Simulation summary

Crystal; Space group; System; Method; Remark; Result
rhodium silicide; P213, No. 198; Rh vacancy; RPBE + defect scattering theory; "not checked against measurements; only the initial slope, as a whole at.% may add far less"; residual resistivity in the dilute limit 97.0 μΩ cm per at.%
reduced-density amorphous InGaZnO4 (ρ = 4.75 g cm⁻³); -; "In atom (bonded to 5 O; 3.65 Å from the defect) at an O vacancy holding one H (charge -1; as H on metal; the missing O was bonded to 2 In and 1 Zn; nearest metals In at 1.4 Å, In at 2.4 Å, Zn at 2.6 Å, Ga at 3.1 Å and In at 3.7 Å)"; LAK on r2SCAN geometries; "such values missed their lab check, which had only other elements; a learned potential made the glass; metals trap two of the electrons, and in HSE06 such forms are almost never as stable as charge +1"; quadrupole coupling C_Q of ¹¹⁵In 333 MHz
wurtzite GaN:Hf with 6.25% cation-site substitution and 2.08% of cation sites vacant for charge compensation; -; σ = 0, single SQS configuration, Ga44Hf3N48; DFT (PBEsol); not checked against measurements; "lattice constant a 3.210 Å; lattice constant c 5.199 Å"
decomposition of *CCHCH2CCCHCHC to *CCH2CHC and *CCHCHC on CN-modified Ru(0001) (CN coverage 2.0 nm⁻²); -; 1.02 nm² surface supercell; harmonic transition-state theory on r2SCAN+rVV10//rev-vdW-DF2; "the same calculation in rev-vdW-DF2 missed its lab check on clean surfaces' barriers; close to its periodic image, so may depend on the cell's size"; "log10 of the forward rate constant in s⁻¹ (200 °C) 4.1; log10 of the forward rate constant in s⁻¹ (300 °C) 5.7; log10 of the forward rate constant in s⁻¹ (400 °C) 6.8; log10 of the backward rate constant in s⁻¹ (300 °C, per site at unit coverages) 0.6"
hydroxylated bixbyite In2O3(111), with 3.4 bridging OH per nm², after replacing 3.4 OH per nm² by Cl; -; reaction OH(surface) + 1/2 Cl2(g) → Cl(surface) + 1/2 O2(g) + 1/2 H2(g), 1.78 nm² cell; r2SCAN+rVV10; not checked against measurements; mean reaction energy (from zero up to this coverage) 0.81 eV
reaction of the H2PO4⁻ anion with Ga(OH)2(H2O)–NHGa(OH)2(H2O) (model compound for GaN) that cleaves the Ga–N linkage in water; -; with 3 extra explicit water molecules and 1 M etchant, route where the new group first attaches to the metal; LC-ωPBE-D3(BJ)/SMD//B3LYP-D4; "this method missed its lab check; the metal has fewer neighbors than in many solids, so may react far more easily than its film; the metal may hold too few waters; ωB97M-V's barriers on metals are below measured ones; forms with a further bridge, which can be much lower, were left out"; "Gibbs energy barrier at 25 °C (largest rise from the reactants or any minimum reached first) 63.9 kJ/mol; log10 of the Eyring rate per bond in s⁻¹ (25 °C, 1 mol/L of etchant) 1.6"
elementary step (CH3)3CNH* + O* → (CH3)3CN* + OH* on Mo(110); -; -; harmonic transition-state theory on rev-vdW-DF2; this method missed its lab check on barriers; "log10 of the forward rate constant in s⁻¹ (200 °C, per site at unit coverages) 4.5; log10 of the forward rate constant in s⁻¹ (300 °C, per site at unit coverages) 6.0; log10 of the forward rate constant in s⁻¹ (400 °C, per site at unit coverages) 7.1; log10 of the backward rate constant in s⁻¹ (300 °C, per site at unit coverages) 5.4"
ytterbium-doped tetragonal ZrO2 (space group P42/nmc) with Yb on 6.25% of its cation sites and compensating vacancies on 1.56% of its O sites; -; σ = 0, single SQS configuration, Zr30Yb2O63; DFT (r2SCAN); not checked against measurements; mean optical permittivity 5.01